With PBEsol, we obtain for L12 Pd3Au a volume of 15.1 Å³/atom.
With MACE-MPA-0 (machine-learned potential), we obtain for Nb2TaWC4 (P4/mmm) (remark: without LO-TO splitting) a top optical phonon of 516 cm-1.